When orthorhombic Cd₂CaCl₆ (space group Pnnm, no. 58) is calculated with r2SCAN, the ρ is 3.40 g/cm3, the energy relative to the most stable decomposition products is 19 meV/atom and the cohesion energy is 3.15 eV atom⁻¹.
Experiment gives RhBi (P63/mmc) a density of 12.65 g/cm³ (pycnometric). We ran r2SCAN on NiAs-type RhBi (space group P63/mmc) and found that its ρ is 12.32 g/cm3, its energy relative to the most stable decomposition products is -27 meV/atom, its cohesion energy is 4.05 eV atom⁻¹ and its density of states at the Fermi level is 0.59 per eV per atom.
We ran r2SCAN on CaW4As4 (space group Cmmm) (no spin) and found that its ρ is 10.37 g/cm3, its cohesion energy is 5.11 eV atom⁻¹ and its density of states at the Fermi level is 0.722 per eV per atom.
We ran r2SCAN on Tb2Cu3Cr3Te6 (space group P-3m1) and found that its ρ is 7.06 g/cm3, its energy relative to the most stable decomposition products is 440 meV/atom and its density of states at the Fermi level is 0.46 per eV per atom.